First-principles data

When a Pt dopant on an Al site (Pt_Al) in wurtzite AlN (space group P63mc) (in its lowest form at each charge) is calculated with HSE06 (remark: not checked against measurements), the (0/-1) CTL above the VBM is 2.84 eV, the shift per unit pressure of the (0/-1) defect level measured from the valence band edge, ET − EV is 7 meV/GPa and the pressure coefficient of the energy separation from the (0/-1) level up to the CBM is 36 meV/GPa.

When the K interstitial (K_i) in anatase TiO2 (space group I41/amd) is calculated with r2SCAN with HSE06 band edges + a hydrogenic model with r2SCAN's band mass (remark: a lower state may be missing; the host's gap is unsure), the (+1/0) CTL above the VBM is 3.63 eV and the (+1/0) CTL below the CBM is 0.00 eV.

We ran DD-RSH-CAM on Mg on Zr's site in ZrO2 (space group Pca21) and found that its (0/-2) CTL above the VBM is 2.11 eV and its (0/-2) CTL below the CBM is 4.36 eV.

When a Hf substitutional (Hf_Ge) in α-Ge is calculated with r2SCAN with HSE06 band edges (remark: an unsure finite-size correction; spin-orbit coupling matters here, and is left out; less sure for a partly filled d or f shell; a charge may not be stable; this method missed its lab check), the (0/-1) CTL above the VBM is 0.74 eV and the (0/-1) CTL below the CBM is 0.02 eV.

We ran DD-r2SCAN on a vacancy on the As sublattice (V_As) in zinc-blende GaAs (net spin 0 μB at charge +1 and 1 μB at charge 0) (remark: one charge is never the lowest (negative U)) and found that its (+1/0) CTL above the VBM is 0.87 eV and its (+1/0) CTL below the CBM is 0.48 eV.

We ran HSE06 on the Ti interstitial (Ti_i) in zinc-blende InSb (space group F-43m) (remark: an unsure finite-size correction; a lower state may be missing; spin-orbit coupling matters here, and is left out; less sure for a partly filled d or f shell; a charge may not be stable; this method missed its lab check) and found that its (+2/+1) CTL above the VBM is 0.27 eV and its (+2/+1) CTL below the CBM is 0.09 eV.

When Zr on In's site in In3AlAs4 (space group P-43m) (an ordered alloy) is calculated with DD-RSH-CAM + a hydrogenic model with r2SCAN's band mass (remark: spin-orbit coupling matters here, and is left out; less sure for a partly filled d or f shell; this method missed its lab check), the (+1/0) CTL above the VBM is 1.15 eV and the (+1/0) CTL below the CBM is 0.00 eV.

When Ga-substitutional Bi in freestanding ML GaSe is calculated with dielectric-dependent range-separated hybrid r2SCAN (remark: such values missed their lab check), the (+2/+1) CTL above the VBM is 0.40 eV, the (+2/+1) CTL below the CBM is 3.34 eV, the absolute (+2/+1) transition level (vacuum level = 0) is -6.39 eV, the (+1/0) CTL above the VBM is 1.03 eV, the (+1/0) CTL below the CBM is 2.71 eV and the absolute (+1/0) transition level (vacuum level = 0) is -5.76 eV.

We ran DD-RSH-CAM on a P dopant on an O site (P_O) in corundum-type Ga2O3 (remark: an unsure finite-size correction; the host's gap may be too wide; this method missed its lab check) and found that its (+7/+5) CTL above the VBM is 3.11 eV and its (+7/+5) CTL below the CBM is 2.79 eV.

When Te on O's site in alpha-quartz SiO2 (space group P3221) (net spin 1 μB at charge +1 and 0 μB at charge 0) is calculated with r2SCAN (remark: this method missed its lab check), the (+1/0) CTL above the VBM is 2.06 eV and the (+1/0) CTL below the CBM is 4.54 eV.

When an adatom of O on free-standing monolayer SnS (puckered) is calculated with dielectric-dependent range-separated hybrid r2SCAN (remark: one charge is never the lowest in HSE06 (negative U); an unsure charge correction; a charge is only barely stable; such values missed their lab check), the (+2/+1) CTL above the VBM is 0.48 eV, the (+2/+1) CTL below the CBM is 2.60 eV and the absolute (+2/+1) transition level (vacuum level = 0) is -5.19 eV.

We ran DD-r2SCAN on a pair made of a Mg dopant on a Hf site and the H interstitial (Mg_Hf–H_i) in ferroelectric orthorhombic HfO2 (in its lowest form at each charge) (remark: the pair may not be bound; not checked against measurements) and found that its (-1/-3) CTL above the VBM is 4.95 eV, its shift per unit pressure of the (-1/-3) defect level measured from the valence band edge, ET − EV is 15 meV/GPa and its pressure coefficient of the energy separation from the (-1/-3) level up to the CBM is -4 meV/GPa.

We ran HSE06 + a hydrogenic model with r2SCAN's band mass on a H dopant on an O site (H_O) in bixbyite In2O3 (remark: the host's gap may be too narrow; this method missed its lab check) and found that its (+1/0) CTL above the VBM is 2.58 eV and its (+1/0) CTL below the CBM is 0.03 eV.

When substitutional defect P_S in an unsupported 1T-ZrS2 sheet one monolayer thick is calculated with dielectric-dependent range-separated hybrid r2SCAN (remark: one charge is never the lowest in HSE06 (negative U); such values missed their lab check), the (+1/0) CTL above the VBM is 1.30 eV, the (+1/0) CTL below the CBM is 1.55 eV, the absolute (+1/0) transition level (vacuum level = 0) is -6.20 eV, the (0/-1) CTL above the VBM is 1.13 eV, the (0/-1) CTL below the CBM is 1.73 eV and the absolute (0/-1) transition level (vacuum level = 0) is -6.38 eV.

When O on C's site next to interstitial H in 4H-SiC (space group P63mc) (in its lowest form at each charge) is calculated with r2SCAN (remark: the pair may not be bound; one charge would lose its carrier to a band; not checked against measurements), the (+3/+1) CTL above the VBM is -0.04 eV, the shift per unit pressure of the (+3/+1) defect level measured from the valence band edge, ET − EV is 6 meV/GPa and the pressure coefficient of the energy separation from the (+3/+1) level up to the CBM is -4 meV/GPa.

When an Ag dopant on a Si site (Ag_Si) in beta-Si3N4 (net spin 3 μB at charge 0 and 2 μB at charge -1) is calculated with HSE06, the (0/-1) CTL above the VBM is 0.94 eV and the (0/-1) CTL below the CBM is 4.83 eV.

We ran r2SCAN with HSE06 band edges on an Au dopant on a Si site (Au_Si) in Si2ON2 (space group Cmc21) (remark: spin-orbit coupling matters here, and is left out; less sure for a partly filled d or f shell; a charge may not be stable; the carriers may be the host's own; the host's gap may be too narrow) and found that its (+2/+1) CTL above the VBM is 0.01 eV and its (+2/+1) CTL below the CBM is 6.61 eV.

When an extra Mg atom in organosilicate glass (SiCOH) with one methyl group to each Si (mean over cells' lowest sites) is calculated with HSE06 on r2SCAN geometries (remark: not checked against measurements; the glass is a bond-switching model), the (+2/0) CTL above the VBM is 3.73 eV.

When nitrogen ad-atom on a single freestanding sheet of 2H-phase MoSe2 is calculated with r2SCAN+rVV10 + spin-orbit coupling (remark: the same atoms are lower as another defect; such values missed their lab check), the (+1/0) CTL above the VBM is -0.10 eV, the (+1/0) CTL below the CBM is 1.57 eV, the absolute (+1/0) transition level (vacuum level = 0) is -5.58 eV, the (0/-1) CTL above the VBM is 1.25 eV, the (0/-1) CTL below the CBM is 0.21 eV and the absolute (0/-1) transition level (vacuum level = 0) is -4.23 eV.

We ran HSE06 on Cl on O's site next to interstitial O in alpha-Al2O3 (space group R-3c) (in its lowest form at each charge) (remark: not checked against measurements) and found that its (+1/-1) CTL above the VBM is 3.82 eV, its shift per unit pressure of the (+1/-1) defect level measured from the valence band edge, ET − EV is 0 meV/GPa and its pressure coefficient of the energy separation from the (+1/-1) level up to the CBM is 51 meV/GPa.

When the Ta interstitial (Ta_i) in zinc-blende Ge0.5Si0.5 (space group F-43m) is calculated with DD-RSH-CAM (remark: a lower state may be missing; spin-orbit coupling matters here, and is left out; less sure for a partly filled d or f shell; this method missed its lab check), the (+1/0) CTL above the VBM is 0.45 eV, the (+1/0) CTL below the CBM is 0.56 eV, the (0/-1) CTL above the VBM is 0.88 eV and the (0/-1) CTL below the CBM is 0.13 eV.

We ran r2SCAN+rVV10 on Ti_i (intralayer) in free-standing monolayer 2H-WS2 (remark: the same atoms are lower as another defect; such values missed their lab check) and found that its (+1/0) CTL above the VBM is 0.23 eV, its (+1/0) CTL below the CBM is 1.74 eV, its absolute (+1/0) transition level (vacuum level = 0) is -5.72 eV, its (0/-1) CTL above the VBM is 1.52 eV, its (0/-1) CTL below the CBM is 0.45 eV and its absolute (0/-1) transition level (vacuum level = 0) is -4.43 eV.

As measured, Si (Fd-3m) has a defect level above the valence band of 0.17 eV (for Al, interstitial Al, tetrahedral site, double donor (+/++), approximate, DLTS and EPR). When the Al interstitial (Al_i) in diamond cubic Si (space group Fd-3m) (in its lowest form at each charge) is calculated with DD-r2SCAN, the (+2/+1) CTL above the VBM is 0.18 eV, the shift per unit pressure of the (+2/+1) defect level measured from the valence band edge, ET − EV is 0 meV/GPa and the pressure coefficient of the energy separation from the (+2/+1) level up to the CBM is -17 meV/GPa.

When a Mo dopant on a Mg site (Mo_Mg) in rutile MgF2 is calculated with r2SCAN with HSE06 band edges (remark: less sure for a partly filled d or f shell; a charge may not be stable; the host's gap may be too narrow), the (0/-2) CTL above the VBM is 9.31 eV and the (0/-2) CTL below the CBM is 0.15 eV.